Crystal & Space group & Case & Theory & Remark & ⁹¹Zr isotropic hyperfine coupling constant [MHz] \\
\hline
monoclinic zirconia & No. 14 & Ga_Zr, charge +2, spin 3/2, about C1 symmetry, nucleus: Zr with 7 O at 2.02 to 2.29 Å, 2.29 Å from the atom with the most spin & PBEsol on HSE06 geometries & a lower, rearranged state exists; the isotropic part is numerically unsure by about 3 MHz; the isotropic part lacks core polarization & 4.56 \\
HfZrO4 & Pc & C on O's site next to Y on Hf's site, polar orthorhombic phase, Hf and Zr in alternate (001) planes, charge 0, spin 1/2, on the O site with 2 Hf and 2 Zr at a mean 2.19 Å, about C1 symmetry, nucleus: Zr with 7 O at 1.99 to 2.28 Å, 4.54 Å from the atom with the most spin & r2SCAN on HSE06 geometries & this charge is never the stable one; the isotropic part is numerically unsure by about 3 MHz; the isotropic part lacks core polarization; in a test radical the isotropic part was over 25% off the all-electron value & -5.92 \\